Crystal  Space group  Method  D(EF) [per eV per atom]
Pd2AuGa4  C2/m  r2SCAN  0.32
tetragonal Nb2CrPt9  No. 123  r2SCAN  0.28
monoclinic Ce3Al2I2  No. 12  r2SCAN+rVV10  0.55
rhombohedral AgCoTe2  No. 166  r2SCAN+rVV10  0.38
tetragonal Y2Pt3AgGa4  No. 115  r2SCAN  0.48
NbVCrFe  F-43m  r2SCAN  0.73
rhombohedral Ca4MgTa3N8  No. 166  r2SCAN  0.13
cubic PtBi3  No. 204  r2SCAN+rVV10  0.54
rhombohedral Cr2ZnN  No. 160  r2SCAN  0.21
monoclinic RbCeRhS3  No. 11  r2SCAN+rVV10  0.47
cubic MgIrBi  No. 216  r2SCAN  0.65
orthorhombic Sr3Ir3Ga8  No. 71  r2SCAN  0.45